Simulation summary

Q: What does r²SCAN+rVV10 give for CsNaS (P4/nmm)?
A: The cv at 298 K is 0.382 J/g·K.

Q: What does r²SCAN give for Ba2CrN3 (P-1)?
A: The cv at 298 K is 0.322 J/g·K.

Task: estimate the r²SCAN result for Ca(PF6)F (P-1).
Answer: cv at 298 K 0.807 J/g·K

Q: What does r²SCAN give for magnesium dititanate (Cmc21)?
A: The cv at 298 K is 0.729 J/g·K.